Calculated properties

r²SCAN+SOC gives La2Ir4GaGe3 (P-4m2) (on the lattice of La2Ir4GaSi3) an electronic density of states near the Fermi level (within about 0.2 eV) of 0.522 states/eV per atom.